Relaxed structures from a DFT study of interstitial Au in B4C (Cm)

They can include metastable forms and reference structures, such as a clean host or a free molecule. Learned potentials proposed many of the starting structures, and made any amorphous part.

A periodic cell (AuB252C63, charge -3), relaxed in r2SCAN:
316
Lattice="1.4589 0 13.2618 -10.6971 -8.391 -4.4211 10.6971 -8.391 4.4211" pbc="T T T"
B -8.31 -9.3 -3.07
B -8.311 -7.506 -3.08
B -5.378 -9.763 -2.151
B -5.372 -7.016 -2.185
B -4.494 -5.6 -1.662
B -4.519 -11.19 -1.62
B -8.864 -8.401 -1.627
B -6.274 -5.595 -1.569
B -6.308 -11.179 -1.509
C -5.24 -8.382 -1.339
B -6.579 -8.389 -0.855
B -2.203 -5.609 -0.868
C -3.543 -5.595 -0.367
C -3.563 -11.206 -0.338
C -7.913 -8.396 -0.347
C -2.731 -13.996 0.031
B -4.366 -8.393 -0.016
C -2.634 -8.404 -0.037
C -2.617 -2.803 -0.036
B 0.005 -0.042 0.036
B 0.884 -15.368 0.542
B 0.873 -12.66 0.501
B -3.544 -12.549 0.55
B -3.504 -9.843 0.509
B 0.886 -9.756 0.5
B -7.884 -9.737 0.547
B -7.833 -7.005 0.473
B -3.489 -6.957 0.504
B 0.888 -7.04 0.52
B -3.472 -4.231 0.505
B 0.887 -4.169 0.526
B 0.882 -1.458 0.544
B 2.385 -12.086 1.317
B 2.385 -10.289 1.322
B -1.993 -9.296 1.329
B -1.989 -7.496 1.333
B -6.334 -6.471 1.293
B 2.385 -6.501 1.349
B 2.385 -4.699 1.349
B -1.971 -3.701 1.331
B -1.969 -1.901 1.328
B -0.57 -15.899 1.448
B -2.013 -14.893 1.363
B -2.013 -13.084 1.352
B -0.569 -12.092 1.41
B -6.388 -10.26 1.368
B -0.563 -10.277 1.413
B -4.948 -9.29 1.423
B -4.932 -7.471 1.407
B -0.56 -6.513 1.427
B -0.556 -4.694 1.427
B -0.552 -0.93 1.463
B 0.948 -12.605 2.24
B 5.337 -12.566 2.24
B -7.755 -6.976 2.209
B 0.949 -15.38 2.269
B -3.439 -12.557 2.291
B -3.435 -9.807 2.263
B 0.948 -9.763 2.254
B 5.323 -9.813 2.277
B -7.849 -9.707 2.315
B -3.424 -6.961 2.256
B 0.951 -7.025 2.273
B 5.287 -6.97 2.293
B -3.405 -4.215 2.256
B 0.954 -4.18 2.275
B 5.294 -4.216 2.284
B 0.962 -1.436 2.291
B -2.553 -13.98 2.806
B 1.824 -11.178 2.759
B -2.559 -8.387 2.778
B 6.173 -8.386 2.808
B 1.823 -5.6 2.794
B -2.521 -2.795 2.769
B 0.028 -11.182 2.886
B -4.365 -8.374 2.891
B 4.383 -8.399 2.915
B 0.032 -5.603 2.897
C 1.089 -13.985 3.047
C -3.307 -11.176 3.102
C 5.486 -11.199 3.083
C 1.079 -8.397 3.1
C -7.795 -8.32 3.096
C -3.295 -5.587 3.086
C 5.426 -5.592 3.119
C 1.097 -2.813 3.109
B 4.135 -11.159 3.526
B -0.239 -13.978 3.563
B -4.649 -11.171 3.579
B -0.267 -8.403 3.57
B 8.447 -8.401 3.623
B -4.643 -5.591 3.566
B 4.087 -5.591 3.593
B -0.245 -2.783 3.576
B -9.125 -7.883 3.726
C 2.799 -11.132 4.014
C -1.578 -13.976 4.08
C -5.985 -11.179 4.083
C -1.609 -8.387 4.067
C 7.099 -8.37 4.106
C -5.982 -5.552 4.061
C 2.754 -5.591 4.098
C -1.584 -2.787 4.072
B 1.997 -13.957 4.329
C 3.731 -13.966 4.316
B -2.429 -11.18 4.418
C -0.699 -11.172 4.383
B 6.352 -11.184 4.406
B -6.883 -8.368 4.402
C -5.114 -8.367 4.381
B 1.945 -8.394 4.43
C 3.67 -8.392 4.411
B -2.418 -5.586 4.403
C -0.684 -5.599 4.384
B 1.953 -2.793 4.439
C 3.677 -2.786 4.413
B 6.267 -5.594 4.468
B 2.913 -12.516 4.821
B -1.539 -12.614 4.944
B -5.943 -9.807 4.931
B -1.559 -9.744 4.938
B 7.203 -9.742 4.938
B -1.561 -7.029 4.932
B -5.999 -6.931 4.944
B -1.521 -4.158 4.927
B 2.815 -9.83 4.96
B 2.81 -6.956 4.956
B 7.147 -7.028 4.986
B 2.82 -4.225 4.961
B 4.398 -13.055 5.679
B 1.454 -12.989 5.68
B -0.014 -12.054 5.732
B -0.003 -15.859 5.779
B 1.433 -14.837 5.766
B 5.799 -12.089 5.824
B -3.004 -10.267 5.843
B -0.049 -10.27 5.762
B 5.769 -10.278 5.846
B -4.435 -9.272 5.752
B 4.312 -9.312 5.791
B -4.463 -7.463 5.75
B 4.31 -7.501 5.781
B -3.011 -6.487 5.833
B -0.048 -6.502 5.755
B -2.95 -4.665 5.829
B -0.028 -4.704 5.758
B 4.318 -3.676 5.787
B -0.024 -0.887 5.774
B -2.985 -12.092 5.852
B -7.372 -9.347 5.855
B 1.372 -9.303 5.863
B -7.447 -7.585 5.931
B 1.37 -7.489 5.858
B 5.72 -6.503 5.897
B 5.725 -4.677 5.893
B 1.381 -3.702 5.863
B 1.375 -1.883 5.867
B 3.018 -12.465 6.552
B -1.45 -12.608 6.695
B 2.844 -9.856 6.749
B -5.85 -9.812 6.684
B -1.49 -9.76 6.685
B 7.302 -9.759 6.674
B -1.493 -7.015 6.68
B 2.881 -6.972 6.701
B 7.258 -7.012 6.722
B -5.898 -6.928 6.693
B -1.456 -4.176 6.677
B 2.888 -4.203 6.708
B 2.054 -13.797 7.044
B 3.806 -13.923 7.129
B -0.59 -11.164 7.217
B -4.996 -8.37 7.201
B 3.751 -8.399 7.218
B -0.605 -5.603 7.199
B 3.75 -2.767 7.223
B -2.398 -11.189 7.315
B 6.401 -11.167 7.295
B -6.774 -8.41 7.34
B 1.961 -8.402 7.332
B 10.74 -8.401 7.342
B -2.407 -5.588 7.3
B 1.961 -2.782 7.339
B 6.341 -5.584 7.351
C -1.345 -14.001 7.531
C -5.727 -11.181 7.518
C -1.356 -8.383 7.516
C 7.429 -8.399 7.523
C 3.028 -5.587 7.528
C -5.814 -5.517 7.478
C -1.321 -2.809 7.499
C 2.961 -11.229 7.558
B -2.7 -8.392 7.986
B 6.083 -8.36 7.982
B 1.683 -5.603 7.992
B 1.638 -11.753 8.269
B 1.239 -13.459 8.445
C 0.271 -11.12 8.528
C -4.039 -8.392 8.488
C 4.745 -8.329 8.471
C 0.342 -5.613 8.488
C 1.28 -14.897 8.798
B -0.429 -14.071 8.848
B -4.868 -11.185 8.843
C -3.134 -11.189 8.816
B 3.995 -11.113 8.769
C 5.723 -11.12 8.77
C -7.502 -8.411 8.83
B -0.484 -8.382 8.843
C 1.252 -8.385 8.816
B 8.303 -8.379 8.84
C 10.031 -8.384 8.829
B -4.949 -5.581 8.798
C -3.151 -5.591 8.779
B 3.898 -5.581 8.848
C 5.631 -5.572 8.832
B -0.487 -2.851 8.849
C 1.251 -2.834 8.831
B 4.903 -12.534 9.326
B 0.401 -9.808 9.343
B 4.868 -9.68 9.332
B -4.001 -7.013 9.327
B -3.99 -4.165 9.335
B -4.013 -12.621 9.371
B 0.196 -12.449 9.396
B 9.168 -9.815 9.365
B -3.99 -9.75 9.362
B 0.393 -6.959 9.361
B 4.782 -7.005 9.365
B 9.177 -6.944 9.374
B 0.39 -4.27 9.365
B 4.767 -4.142 9.373
B 0.386 -1.453 9.36
B 0.117 -15.698 9.556
B -2.528 -12.093 10.186
B 6.398 -12.017 10.158
B -2.48 -10.289 10.189
B 3.442 -10.168 10.239
B 6.364 -10.226 10.151
B 1.929 -9.28 10.165
B 1.903 -7.484 10.18
B -5.441 -6.503 10.243
B -2.483 -6.499 10.157
B 6.293 -6.478 10.187
B -2.482 -4.716 10.156
B 6.284 -4.678 10.19
B 1.897 -3.73 10.191
B 1.896 -1.938 10.194
B -1.159 -13.094 10.348
B 3.661 -11.858 10.266
B -5.436 -10.279 10.275
B -1.044 -9.294 10.274
B 7.746 -9.268 10.263
B -1.053 -7.478 10.269
B 7.725 -7.468 10.269
B 3.333 -6.497 10.277
B 3.328 -4.688 10.283
B -1.058 -3.753 10.27
B -1.057 -1.939 10.288
B 1.71 -15.219 10.357
Au 2.174 -13.081 10.37
B 5.028 -12.541 11.088
B 0.479 -9.817 11.096
B 9.237 -9.809 11.109
B 4.94 -9.692 11.097
B 0.464 -6.977 11.111
B 4.858 -6.992 11.116
B 9.236 -6.974 11.123
B 0.461 -4.26 11.113
B 4.846 -4.162 11.119
B 0.456 -1.445 11.125
B 0.21 -12.59 11.237
B 0.287 -15.524 11.266
B 5.842 -11.121 11.611
B 1.347 -8.396 11.619
B 5.729 -5.579 11.634
B 1.335 -2.842 11.635
B 4.068 -11.095 11.737
B -0.451 -8.399 11.736
B 8.308 -8.385 11.743
B 10.109 -8.415 11.664
B 3.931 -5.588 11.748
B -0.458 -2.843 11.739
B 1.102 -14.126 11.845
B -0.605 -14.022 11.841
C 5.005 -8.347 11.944
C 0.607 -5.619 11.95
B 3.363 -13.828 11.996
C 0.579 -11.152 11.964
B -0.779 -11.323 12.332
B 8.051 -11.174 12.426
B 3.648 -8.396 12.389
B 3.623 -2.785 12.405
B 8.019 -5.597 12.45
C 6.724 -11.162 12.941
C 2.309 -8.391 12.904
C 6.665 -5.59 12.934
C 2.29 -2.816 12.927
C 2.234 -14.054 12.981
C 10.946 -8.544 12.992
B 1.478 -11.194 13.24
C 3.235 -11.181 13.208
C 7.572 -8.384 13.25
C 3.207 -5.599 13.241
B 5.844 -8.378 13.273
B 1.474 -5.606 13.263
B 6.723 -9.814 13.797
B 6.689 -6.948 13.803
B 8.223 -9.291 14.626
B 8.161 -7.487 14.626
B 5.264 -13.068 14.669
B 5.262 -9.303 14.69
B 5.252 -7.49 14.705
B 5.251 -3.7 14.698
B 9.523 -6.506 14.763
C 11.235 -8.548 16.466

A periodic cell (AuB252C63, charge -2, net moment 1 μB), relaxed in r2SCAN with forces of up to 0.60 eV/Å left:
316
Lattice="1.4589 0 13.2618 -10.6971 -8.391 -4.4211 10.6971 -8.391 4.4211" pbc="T T T"
B -8.311 -9.295 -3.078
B -8.31 -7.5 -3.085
B -5.381 -9.762 -2.153
B -5.369 -7.018 -2.183
B -4.491 -5.602 -1.66
B -4.526 -11.188 -1.622
B -8.864 -8.398 -1.634
B -6.272 -5.596 -1.566
B -6.313 -11.178 -1.511
C -5.238 -8.384 -1.338
B -2.246 -11.286 -0.901
B -6.579 -8.393 -0.858
B -2.2 -5.608 -0.868
C -7.914 -8.397 -0.352
C -3.54 -5.596 -0.366
C -3.576 -11.204 -0.334
C -2.742 -14.002 0.029
B -4.366 -8.391 -0.015
C -2.634 -8.403 -0.037
C -2.616 -2.803 -0.037
B 0.005 -0.034 0.022
B 0.888 -15.368 0.531
B -3.548 -12.551 0.549
B 0.881 -12.65 0.5
B -3.509 -9.84 0.513
B 0.887 -9.755 0.502
B -7.882 -9.74 0.542
B -7.831 -7.009 0.469
B -3.486 -6.957 0.505
B 0.888 -7.04 0.52
B -3.471 -4.233 0.504
B 0.885 -4.169 0.523
B 0.882 -1.454 0.534
B -2.016 -13.085 1.35
B 2.391 -12.088 1.321
B 2.387 -10.29 1.323
B -1.993 -9.298 1.329
B -1.985 -7.498 1.333
B -6.329 -6.475 1.29
B 2.387 -6.501 1.347
B 2.384 -4.7 1.346
B -1.968 -3.702 1.329
B -1.967 -1.901 1.327
B -0.571 -15.892 1.437
B -2.016 -14.893 1.36
B -0.568 -12.096 1.411
B -6.386 -10.263 1.365
B -0.562 -10.279 1.416
B -4.948 -9.289 1.424
B -4.928 -7.471 1.409
B -0.559 -6.514 1.426
B -0.555 -4.695 1.426
B -0.552 -0.925 1.45
B 0.951 -12.608 2.242
B 5.34 -12.568 2.243
B -7.744 -6.988 2.203
B 0.95 -15.375 2.262
B -3.441 -12.558 2.29
B -3.434 -9.809 2.264
B 0.95 -9.765 2.256
B 5.324 -9.816 2.278
B -7.843 -9.714 2.308
B -3.418 -6.963 2.257
B 0.954 -7.026 2.271
B 5.29 -6.973 2.292
B -3.401 -4.216 2.254
B 0.955 -4.18 2.273
B 5.287 -4.215 2.284
B 0.962 -1.432 2.282
B -2.555 -13.981 2.805
B 1.826 -11.18 2.761
B -2.556 -8.39 2.778
B 6.176 -8.39 2.806
B 1.825 -5.601 2.792
B -2.517 -2.796 2.769
B 0.03 -11.185 2.887
B -4.36 -8.376 2.891
B 4.385 -8.402 2.916
B 0.035 -5.604 2.896
C 1.089 -13.985 3.05
C -3.308 -11.179 3.102
C 5.485 -11.201 3.084
C 1.081 -8.399 3.1
C -7.785 -8.329 3.087
C -3.284 -5.588 3.084
C 5.424 -5.594 3.117
C 1.098 -2.809 3.102
B 4.136 -11.162 3.53
B -0.241 -13.98 3.561
B -4.651 -11.172 3.579
B -0.264 -8.401 3.571
B 8.452 -8.411 3.616
B -4.631 -5.597 3.561
B 4.085 -5.593 3.592
B -0.242 -2.786 3.574
B -9.121 -7.905 3.702
C 2.798 -11.141 4.019
C -1.58 -13.978 4.077
C -5.987 -11.177 4.085
C -1.606 -8.389 4.068
C 7.108 -8.374 4.102
C -5.97 -5.557 4.059
C 2.753 -5.594 4.098
C -1.58 -2.789 4.072
B 1.993 -13.961 4.336
C 3.73 -13.968 4.319
B -2.431 -11.181 4.418
C -0.698 -11.176 4.384
B 6.353 -11.185 4.405
B -6.874 -8.365 4.394
C -5.108 -8.367 4.379
B 1.946 -8.398 4.43
C 3.671 -8.396 4.411
B -2.41 -5.59 4.403
C -0.678 -5.603 4.383
B 1.953 -2.794 4.434
C 3.678 -2.788 4.411
B 6.26 -5.597 4.468
B 2.907 -12.521 4.83
B -1.542 -12.617 4.942
B -5.947 -9.803 4.928
B -1.557 -9.746 4.939
B 7.208 -9.747 4.938
B -1.555 -7.032 4.933
B -5.984 -6.931 4.938
B -1.513 -4.162 4.926
B 2.816 -9.834 4.958
B 2.811 -6.959 4.956
B 7.145 -7.033 4.986
B 2.821 -4.226 4.959
B 4.399 -13.06 5.68
B 1.448 -13.002 5.7
B -0.019 -12.061 5.735
B -4.434 -9.27 5.749
B -4.453 -7.462 5.749
B -0.003 -15.863 5.777
B 1.434 -14.847 5.77
B 5.8 -12.089 5.823
B -3.004 -10.268 5.844
B -0.048 -10.275 5.764
B 5.772 -10.278 5.845
B 4.316 -9.314 5.788
B 4.312 -7.505 5.781
B -3.003 -6.489 5.834
B -0.043 -6.505 5.755
B -2.938 -4.668 5.828
B -0.022 -4.708 5.756
B 4.318 -3.678 5.786
B -0.023 -0.89 5.768
B -2.989 -12.093 5.851
B -7.379 -9.328 5.851
B 1.375 -9.307 5.864
B -7.418 -7.55 5.918
B 1.373 -7.493 5.859
B 5.717 -6.506 5.898
B 5.723 -4.68 5.892
B 1.383 -3.704 5.86
B 1.377 -1.885 5.863
B 3.019 -12.476 6.558
B -1.458 -12.611 6.692
B 2.853 -9.855 6.744
B -5.854 -9.806 6.682
B -1.489 -9.762 6.687
B 7.304 -9.761 6.675
B -1.487 -7.017 6.681
B 2.884 -6.975 6.702
B 7.255 -7.013 6.722
B -5.887 -6.928 6.693
B -1.448 -4.179 6.675
B 2.89 -4.205 6.706
B 3.814 -13.932 7.132
B 2.065 -13.824 7.065
B -0.599 -11.171 7.216
B -4.991 -8.371 7.199
B 3.755 -8.403 7.218
B -0.598 -5.605 7.199
B 3.751 -2.77 7.222
B -2.403 -11.191 7.316
B 6.404 -11.17 7.293
B -6.771 -8.401 7.337
B 1.965 -8.407 7.332
B 10.738 -8.397 7.333
B -2.398 -5.589 7.302
B 6.339 -5.586 7.35
B 1.962 -2.783 7.335
C -1.348 -13.999 7.528
C -5.731 -11.177 7.513
C -1.354 -8.386 7.516
C 7.428 -8.4 7.522
C 3.03 -5.59 7.525
C -5.797 -5.52 7.485
C -1.316 -2.811 7.495
C 2.97 -11.231 7.552
B -2.698 -8.391 7.986
B 6.081 -8.363 7.98
B 1.686 -5.604 7.991
B 1.633 -11.733 8.193
B 1.269 -13.45 8.502
C 0.277 -11.138 8.532
C -4.038 -8.392 8.486
C 4.744 -8.342 8.476
C 0.347 -5.616 8.491
C 1.296 -14.919 8.767
B -0.452 -14.056 8.849
B -4.872 -11.183 8.839
C -3.139 -11.19 8.815
B 3.994 -11.134 8.774
C 5.728 -11.129 8.771
C -7.501 -8.404 8.82
B -0.483 -8.386 8.841
C 1.255 -8.395 8.815
B 8.304 -8.379 8.837
C 10.031 -8.383 8.824
B -4.933 -5.585 8.806
C -3.146 -5.591 8.781
B 3.898 -5.586 8.846
C 5.631 -5.578 8.831
B -0.487 -2.853 8.846
C 1.251 -2.831 8.827
B 4.93 -12.548 9.322
B 0.402 -9.813 9.341
B 4.86 -9.694 9.334
B -3.995 -7.017 9.33
B -3.985 -4.165 9.339
B -4.019 -12.621 9.369
B 0.152 -12.463 9.405
B 9.169 -9.816 9.36
B -3.992 -9.749 9.359
B 0.396 -6.965 9.36
B 4.781 -7.011 9.366
B 9.178 -6.945 9.372
B 0.393 -4.27 9.364
B 4.766 -4.145 9.37
B 0.381 -1.455 9.357
B 0.096 -15.677 9.513
B -2.541 -12.09 10.188
B 6.416 -12.02 10.158
B -2.483 -10.288 10.187
B 3.436 -10.194 10.247
B 6.366 -10.231 10.152
B 1.929 -9.291 10.171
B 1.906 -7.493 10.18
B -5.436 -6.504 10.245
B -2.479 -6.5 10.157
B 6.292 -6.481 10.187
B -2.478 -4.716 10.158
B 6.282 -4.681 10.188
B 1.9 -3.725 10.188
B 1.895 -1.931 10.19
B 1.744 -15.176 10.304
B -1.182 -13.092 10.348
B 3.709 -11.893 10.28
B -5.438 -10.276 10.271
B -1.045 -9.298 10.272
B 7.746 -9.268 10.26
B -1.051 -7.482 10.268
B 7.725 -7.469 10.267
B 3.333 -6.501 10.277
B 3.328 -4.689 10.28
B -1.055 -3.753 10.27
B -1.059 -1.94 10.285
Au 2.114 -12.988 10.429
B 5.059 -12.553 11.094
B 0.472 -9.818 11.098
B 9.237 -9.812 11.104
B 4.941 -9.701 11.1
B 0.467 -6.979 11.109
B 4.857 -6.995 11.116
B 9.236 -6.976 11.121
B 0.465 -4.258 11.112
B 4.845 -4.162 11.116
B 0.454 -1.438 11.119
B 0.307 -15.488 11.248
B 0.168 -12.593 11.262
B 5.855 -11.123 11.614
B 1.348 -8.399 11.621
B 5.727 -5.581 11.633
B 1.337 -2.836 11.633
B 4.082 -11.104 11.748
B -0.452 -8.4 11.736
B 8.308 -8.387 11.741
B 10.108 -8.418 11.656
B 3.929 -5.588 11.747
B -0.457 -2.84 11.738
B -0.64 -14.025 11.83
B 1.071 -14.099 11.873
C 5.002 -8.354 11.942
C 0.608 -5.619 11.946
B 3.398 -13.815 12.023
C 0.569 -11.152 11.971
B 8.059 -11.177 12.429
B 3.648 -8.39 12.395
B 8.011 -5.598 12.438
B 3.621 -2.789 12.405
C 6.732 -11.165 12.944
C 2.308 -8.393 12.905
C 6.663 -5.591 12.933
C 2.288 -2.813 12.925
C 2.23 -14.044 12.962
C 10.946 -8.545 12.987
B 1.477 -11.192 13.245
C 3.239 -11.183 13.21
C 7.57 -8.388 13.247
C 3.206 -5.6 13.239
B 5.843 -8.382 13.272
B 1.474 -5.606 13.261
B 6.724 -9.817 13.797
B 6.69 -6.95 13.801
B 8.223 -9.296 14.624
B 8.162 -7.497 14.624
B 5.268 -13.071 14.671
B 5.264 -9.306 14.692
B 5.253 -7.493 14.705
B 5.247 -3.698 14.696
B 9.523 -6.514 14.758
C 11.246 -8.511 16.431

A periodic cell (AuB252C63, net moment 1 μB), relaxed in r2SCAN with forces of up to 0.33 eV/Å left:
316
Lattice="1.4589 0 13.2618 -10.6971 -8.391 -4.4211 10.6971 -8.391 4.4211" pbc="T T T"
B -8.315 -9.261 -3.077
B -8.324 -7.476 -3.068
B -5.296 -12.563 -2.162
B -5.348 -9.714 -2.127
B -5.379 -7.004 -2.14
B -4.464 -11.134 -1.594
B -8.883 -8.384 -1.626
B -4.509 -5.589 -1.623
B -6.266 -11.15 -1.473
B -6.304 -5.59 -1.514
C -5.248 -8.358 -1.295
B -2.244 -5.59 -0.854
B -2.197 -11.178 -0.833
B -6.595 -8.376 -0.833
C -3.528 -11.16 -0.305
C -7.936 -8.388 -0.336
C -3.57 -5.591 -0.326
C -2.631 -13.981 -0.026
B -0.004 -11.188 0.003
B -4.378 -8.377 0.018
C -2.646 -8.381 -0.013
B -0.063 -5.595 0.004
C -2.649 -2.799 -0.021
B 0.87 -15.342 0.53
B 0.867 -12.628 0.527
B -3.496 -12.541 0.525
B -3.499 -9.811 0.546
B 0.869 -9.756 0.526
B -7.882 -9.745 0.531
B -7.886 -7.029 0.528
B 0.838 -7.031 0.518
B -3.512 -6.947 0.538
B -3.517 -4.232 0.532
B 0.825 -4.158 0.528
B 0.876 -1.432 0.527
B -1.995 -14.886 1.344
B -1.994 -13.087 1.347
B 2.373 -12.096 1.347
B 2.373 -10.307 1.348
B -6.376 -6.493 1.348
B -2.02 -3.695 1.349
B -2 -1.896 1.348
B -0.574 -15.871 1.433
B -0.576 -12.098 1.434
B -6.373 -10.276 1.359
B -0.576 -10.278 1.436
B -4.949 -9.29 1.445
B -1.996 -9.282 1.357
B -4.953 -7.476 1.447
B -2.01 -7.489 1.356
B -0.607 -6.503 1.446
B 2.323 -6.507 1.362
B -0.621 -4.688 1.44
B -0.573 -0.908 1.435
B 2.243 -4.564 1.498
B 3.629 -3.473 1.634
B 5.345 -6.997 2.248
B 0.936 -15.354 2.279
B -3.432 -12.563 2.27
B 0.936 -12.614 2.276
B 5.316 -12.563 2.278
B -7.812 -9.76 2.282
B -3.434 -9.807 2.286
B 0.941 -9.77 2.271
B 5.323 -9.845 2.28
B -7.813 -7.015 2.276
B -3.439 -6.963 2.286
B 0.913 -7.019 2.284
B -3.446 -4.216 2.279
B 0.84 -4.155 2.323
B 0.943 -1.416 2.274
B -2.562 -13.987 2.791
B 1.811 -11.195 2.792
B -2.562 -8.384 2.801
B 6.202 -8.412 2.789
B 1.765 -5.59 2.826
B -2.571 -2.795 2.794
B 0.019 -11.191 2.902
B -4.356 -8.388 2.915
B 4.403 -8.409 2.898
B -0.027 -5.604 2.921
C 1.062 -13.983 3.107
C -3.303 -11.189 3.099
C 5.445 -11.202 3.116
C -7.683 -8.388 3.108
C 1.063 -8.395 3.096
C -3.311 -5.588 3.109
C 5.472 -5.586 3.068
C 1.041 -2.772 3.126
B -0.281 -13.987 3.589
B -4.644 -11.188 3.577
B 4.1 -11.199 3.583
B -9.028 -8.386 3.58
B -0.277 -8.395 3.582
B 8.488 -8.391 3.571
B -4.655 -5.597 3.578
B 4.129 -5.583 3.578
B -0.297 -2.768 3.611
C -1.621 -13.986 4.086
C -5.984 -11.188 4.081
C 2.759 -11.193 4.078
C -1.613 -8.381 4.085
C 7.15 -8.397 4.078
C -5.992 -5.602 4.081
C 2.778 -5.587 4.071
C -1.637 -2.802 4.089
B 1.937 -13.986 4.425
C 3.672 -13.985 4.399
B -2.431 -11.19 4.421
C -0.696 -11.185 4.39
B 6.316 -11.191 4.428
B -6.809 -8.396 4.426
C -5.077 -8.393 4.402
B 1.942 -8.392 4.409
C 3.674 -8.396 4.383
B 10.696 -8.39 4.424
B -2.447 -5.592 4.431
C -0.724 -5.597 4.407
B 6.334 -5.591 4.405
B 1.943 -2.791 4.425
C 3.69 -2.775 4.417
B 2.811 -12.551 4.947
B 2.811 -9.831 4.934
B 7.192 -9.753 4.946
B -1.551 -9.749 4.932
B -5.939 -6.96 4.948
B 2.819 -6.956 4.932
B 7.198 -7.031 4.937
B 2.822 -4.223 4.943
B -1.557 -12.624 4.953
B -5.932 -9.832 4.951
B -1.571 -7.028 4.953
B -1.573 -4.157 4.952
B -0.042 -10.285 5.749
B 4.32 -9.294 5.75
B 4.325 -7.493 5.749
B -0.062 -15.873 5.773
B 4.319 -13.085 5.766
B -0.049 -12.087 5.763
B -2.993 -10.27 5.843
B -4.42 -9.29 5.768
B 1.373 -9.299 5.839
B -4.43 -7.491 5.768
B 1.369 -7.481 5.84
B -0.056 -6.491 5.763
B 5.75 -6.503 5.833
B -0.056 -4.69 5.764
B 5.751 -4.681 5.837
B 4.328 -3.688 5.766
B -0.049 -0.897 5.759
B 1.367 -14.893 5.858
B 1.369 -13.076 5.856
B -2.998 -12.1 5.855
B 5.739 -12.094 5.858
B 5.743 -10.277 5.851
B -7.375 -9.307 5.859
B -7.376 -7.49 5.857
B -3.01 -6.502 5.862
B -3.01 -4.686 5.862
B 1.372 -3.701 5.851
B 1.371 -1.885 5.856
B -1.476 -12.614 6.707
B 2.884 -12.563 6.693
B -5.856 -9.82 6.701
B 2.884 -9.816 6.681
B 7.258 -9.762 6.694
B -1.461 -9.747 6.671
B -5.863 -6.971 6.696
B -1.488 -7.011 6.698
B 2.885 -6.971 6.676
B 7.263 -7.016 6.686
B -1.489 -4.17 6.698
B 2.887 -4.213 6.686
B 3.759 -13.985 7.212
B -0.601 -11.178 7.203
B -4.985 -8.387 7.216
B 3.758 -8.4 7.19
B -0.614 -5.59 7.212
B 3.762 -2.792 7.216
B 1.966 -13.983 7.326
B 6.334 -11.187 7.324
B -2.38 -11.124 7.305
B -6.781 -8.393 7.331
B 1.963 -8.391 7.312
B 10.717 -8.388 7.327
B -2.412 -5.593 7.333
B 6.333 -5.595 7.298
B 1.967 -2.794 7.326
C -1.376 -13.972 7.54
C -5.711 -11.205 7.53
C 3.014 -11.187 7.513
C -1.349 -8.387 7.515
C 7.395 -8.387 7.519
C -5.73 -5.597 7.519
C 3.002 -5.593 7.489
C -1.354 -2.795 7.521
B 1.673 -11.184 7.997
B -2.693 -8.361 7.982
B 6.05 -8.404 7.986
B 1.666 -5.591 7.981
B -2.725 -13.712 8.157
C 0.338 -11.18 8.508
C -4.027 -8.351 8.498
C 4.702 -8.417 8.47
C 0.334 -5.591 8.501
B -0.487 -13.97 8.833
C 1.256 -13.983 8.819
B 3.884 -11.198 8.834
C 5.617 -11.196 8.813
C -3.085 -11.024 8.791
C -7.507 -8.384 8.82
B -0.488 -8.385 8.841
C 1.241 -8.39 8.811
B 8.27 -8.391 8.84
C 9.999 -8.393 8.817
B -4.869 -5.594 8.847
C -3.131 -5.591 8.827
B 3.871 -5.6 8.802
C 5.593 -5.61 8.763
B -0.487 -2.797 8.842
C 1.244 -2.798 8.817
B -4.815 -11.15 8.86
B -3.392 -12.527 9.174
B 4.724 -7.056 9.308
B 4.757 -4.167 9.345
B 0.39 -15.412 9.363
B 0.411 -12.551 9.371
B 4.76 -12.632 9.361
B 0.383 -9.822 9.369
B 4.757 -9.767 9.353
B 9.138 -9.827 9.366
B -3.953 -9.695 9.365
B -3.99 -7.015 9.371
B 9.131 -6.952 9.382
B 0.38 -6.949 9.362
B -3.992 -4.17 9.367
B 0.384 -4.233 9.364
B 0.385 -1.359 9.367
B 6.248 -6.534 10.076
B 1.907 -14.891 10.185
B 1.919 -13.097 10.186
B 6.267 -12.095 10.181
B 6.271 -10.296 10.178
B -2.453 -10.208 10.231
B 1.894 -9.293 10.183
B 1.88 -7.494 10.167
B -2.482 -6.488 10.194
B 3.288 -6.522 10.221
B -2.483 -4.691 10.193
B 3.307 -4.692 10.244
B 6.271 -4.722 10.151
B 1.892 -3.699 10.18
B 1.896 -1.899 10.185
B -1.043 -14.892 10.272
B -0.988 -13.058 10.322
B 3.324 -12.107 10.269
B -2.338 -12.014 10.334
B 3.313 -10.291 10.266
B -5.411 -10.197 10.268
B -1.045 -9.264 10.29
B 7.695 -9.305 10.269
B -1.055 -7.47 10.277
B 7.687 -7.492 10.266
B -5.437 -6.497 10.281
B -1.056 -3.708 10.276
B -1.05 -1.905 10.283
B 4.777 -7.07 11.04
B 0.47 -15.409 11.114
B 0.509 -12.567 11.123
B 4.834 -12.619 11.109
B 0.462 -9.808 11.117
B 4.825 -9.789 11.1
B 9.216 -9.815 11.109
B 0.459 -6.964 11.111
B 9.203 -6.94 11.142
B 0.457 -4.219 11.113
B 4.839 -4.194 11.09
B 0.462 -1.377 11.117
B 5.695 -5.713 11.493
B 1.361 -13.994 11.632
B 5.707 -11.202 11.625
B 1.337 -8.387 11.629
B 10.08 -8.385 11.628
B 1.338 -2.799 11.631
B 3.909 -11.2 11.74
B 8.294 -8.414 11.742
B 3.858 -5.627 11.679
B -0.46 -2.802 11.749
B -0.433 -13.988 11.753
B -0.457 -8.38 11.753
C 0.599 -11.188 11.938
C 4.948 -8.421 11.918
C 0.558 -5.591 11.933
B 3.627 -13.988 12.421
B 7.997 -11.204 12.404
B 3.61 -8.411 12.402
B 3.631 -2.792 12.413
C 6.759 -6.154 12.523
C 2.292 -13.988 12.931
C 6.659 -11.224 12.914
C 2.278 -8.391 12.927
C 11.027 -8.39 12.925
C 2.288 -2.797 12.923
C 3.187 -11.195 13.237
C 7.604 -8.52 13.245
C 3.077 -5.619 13.192
B 5.808 -8.491 13.253
B 6.772 -7.154 13.696
B 6.706 -9.89 13.793
Au 5.502 -5.153 13.787
B 8.225 -9.341 14.616
B 8.242 -7.532 14.601
B 5.258 -13.076 14.7
B 5.259 -9.353 14.702
B 5.261 -7.55 14.688
C 11.291 -8.393 16.362
